Computed values

[LAK ΔSCF on r2SCAN geometries] InGaZnO₄ (amorphous, low density, 4.75 g/cm³), O atom (neighbours Ga at 1.82 Å (which has 3 O), Zn at 1.94 Å (4 O), In at 2.07 Å (5 O); 2.84 Å from the defect) at an O vacancy (charge 0; the missing O was bonded to 2 In and 1 Ga; nearest metals In at 1.7 Å, Ga at 1.7 Å, In at 1.8 Å, Zn at 3.4 Å and In at 3.8 Å) (remark: not checked against measurements; a learned potential made the glass): oxygen 1s core-level binding energy minus its mean value in the film without defects = 0.02 eV